## triclinic Hf12As2S19Se3 (space group P1, no. 1), dopants on mutually distant sites
r2SCAN+D3(BJ) results
shortest As–As distance: 6.076 Å

## monoclinic Mo4S2AsTe5 (space group Cm, no. 8), middle pair
r2SCAN+rVV10 results
shortest As–As distance: 4.206 Å